- InLu₃O₆ [R-3]: PBEsol (remark: doubtful) mh* (harmonic average over directions) 2.665 m_0
- CH₇N₇O₄ [Pc], P = 2 GPa: r2SCAN+D3(BJ) (remark: doubtful) mh* (harmonic average over directions) 4.228 m_0
- Hg₂Pb₄S₅Se [P3m1]: r2SCAN (remark: doubtful) mh* (harmonic average over directions) 0.247 m_0
- GeBi4S7 [Cm]: rev-vdW-DF2 mh* (harmonic average over directions) 0.521 m_0
- Na₂CsPO₄ [I-42m]: optB88-vdW (remark: doubtful) mh* (harmonic average over directions) 1.964 m_0
- COTe [R3m], P = 2 GPa: r2SCAN mh* (harmonic average over directions) 1.232 m_0
- C₂H₆Br₅SeTa [Cmc2₁], +1.6% (100) biaxial strain: r2SCAN+rVV10 mh* (harmonic average over directions) 2.908 m_0, E_strain 0.638 meV per atom, average in-plane stress (tensile positive) 0.319 GPa
- TaSr₃N₃ [Cmcm]: vdW-DF2 (remark: doubtful) mh* (harmonic average over directions) 1.296 m_0
- Lu2CN2O2 [P63/mmc], on the lattice of In2CN2O2: SCAN mh* (harmonic average over directions) 2.080 m_0
- Na₂K₂PoS [P4/nmm]: r2SCAN mh* (harmonic average over directions) 0.684 m_0
- TaYO₄ [Cmc2₁], uniaxial strain ∥ [001]: +3%: PBEsol (remark: doubtful) mh* (harmonic average over directions) 2.891 m_0
- vacancy-ordered double perovskite Rb₂SeBr₆, P = 2 GPa: PBEsol (remark: doubtful) mh* (harmonic average over directions) 0.835 m_0
- C₄H₂N₁₀O₇ [Pc], P = 1.5 GPa: rVV10 mh* (harmonic average over directions) 2.874 m_0
- 2H-ZnSe: LDA mh* (harmonic average over directions) 0.250 m_0 [experimental value: ZnSe (phase not stated): hole mass = 0.6 m_e (300 K, zincblende and wurtzite not distinguished)]
- Sn₂H₂Cl₄ [P2₁/c]: rVV10 mh* (harmonic average over directions) 1.809 m_0
- C₂₃H₁₁F₅Te₂S₂ [P-1]: LDA (remark: doubtful) mh* (harmonic average over directions) 2.972 m_0
- C2H4As4 [Cc]: rVV10 (remark: doubtful) mh* (harmonic average over directions) 1.331 m_0
- Li₅PS₄Cl₂ [Amm2], uniaxial strain ∥ [010]: -3%: LDA mh* (harmonic average over directions) 1.120 m_0
- C₅RuSe₅ [C2/c]: r2SCAN+rVV10+SOC mh* (harmonic average over directions) 1.065 m_0
- Ge4SeTe3 [Pm], -0.8% uniaxial strain along [100]: LDA (remark: doubtful: the gap is so narrow that the bands may be inverted) mh* (harmonic average over directions) 0.082 m_0
- CdS [P6₃mc]: r2SCAN mh* (harmonic average over directions) 0.354 m_0 [experimental value: CdS (wurtzite, zincblende): hole mass = 0.8 m_e (300 K)]
- double perovskite WNiSr₂O₆ [I4/m], uniaxial strain ∥ [001]: +1%: vdW-DF-cx (remark: doubtful) mh* (harmonic average over directions) 0.778 m_0
- C14H12O8S4 [P-1], -2% biaxial strain in the (001) plane: rVV10 mh* (harmonic average over directions) 2.034 m_0
- GaAlTe₂ [Cm]: mBJ mh* (harmonic average over directions) 0.410 m_0
- VLiSe₂ [R3m], +0.75% (0001) biaxial strain: r2SCAN mh* (harmonic average over directions) 1.225 m_0, E_strain 1.056 meV per atom, average in-plane stress (tensile positive) 1.319 GPa
- CdMgTe₂ [Amm2]: r2SCAN+D3(BJ) mh* (harmonic average over directions) 0.556 m_0
- KClF₆ [R-3m], ε_biax = +1.6% in the (11-20) plane, all other strains zero: HSE06 (remark: doubtful) mh* (harmonic average over directions) 4.845 m_0
- Al₅GaInAs₇ [R3m]: PBEsol mh* (harmonic average over directions) 0.245 m_0, isotropic shear modulus μ (Hill approximation) 37.53 GPa, VRH Young's modulus 95.29 GPa, single-crystal elastic constant C11 125.9 GPa, single-crystal elastic constant C12 43.76 GPa
- LaYScAlO6 [R3], -1.5% uniaxial strain along [11-20]: LDA (remark: doubtful) mh* (harmonic average over directions) 1.812 m_0
- C₆H₁₀O₆ [C2], P = 6 GPa: rVV10 mh* (harmonic average over directions) 1.867 m_0
- orthorhombic BeSiN₂ [Pna2₁], ε_biax = -1.5% in the (010) plane, all other strains zero: PBEsol mh* (harmonic average over directions) 0.760 m_0, E_strain 7.302 meV per atom, average in-plane stress (tensile positive) -9.350 GPa
- ZrAl₂ZnN₄ [Pm]: rev-vdW-DF2 (remark: doubtful) mh* (harmonic average over directions) 2.720 m_0